{"formula": "Ti2RuIr2GeSi", "sg": "Cc", "case": "(111) surface", "xc": "r²SCAN", "remark": "may be polar", "surface energy [J/m2]": 2.36}
{"formula": "K2PbSnBr2Cl4(11-1) surface", "sg": "P21/c", "xc": "r2SCAN+rVV10", "remark": "perhaps lowered by a distortion", "surface energy [J/m2]": 0.24}
{"formula": "Tl2MgRh3O8(0001) surface", "sg": "P63/mmc", "xc": "r²SCAN", "surface energy [J/m2]": 0.17}
{"formula": "Ta8C6N3(2-1-14) surface", "sg": "P-31m", "xc": "r²SCAN", "surface energy [J/m2]": 1.54}
{"formula": "ordered W0.875Mo0.125(211) surface", "sg": "Im-3m", "xc": "r²SCAN", "surface energy [J/m2]": 3.65}
{"formula": "Na2Sn2W3O12", "sg": "I213", "case": "(100) surface", "xc": "r²SCAN", "surface energy [J/m2]": 0.36}
{"formula": "V6TcRu", "sg": "I4/mmm", "case": "(100) surface", "xc": "r²SCAN", "surface energy [J/m2]": 3.11}
{"formula": "CaLa2SiO6(221) surface", "sg": "Cmc21", "xc": "r²SCAN", "surface energy [J/m2]": 0.93}
{"formula": "NdOsB4(211) surface", "sg": "Pbam", "xc": "r²SCAN", "surface energy [J/m2]": 2.13}
{"formula": "CdInSbTe(01-18) surface", "sg": "R3m", "xc": "r2SCAN+rVV10", "surface energy [J/m2]": 0.46}
{"formula": "Al5Cr2V5O18(01-14) surface", "sg": "P-3", "xc": "r²SCAN", "surface energy [J/m2]": 1.50}
{"formula": "Ca3Si2Se6(11-1) surface", "sg": "C2/m", "xc": "r²SCAN", "surface energy [J/m2]": 0.48}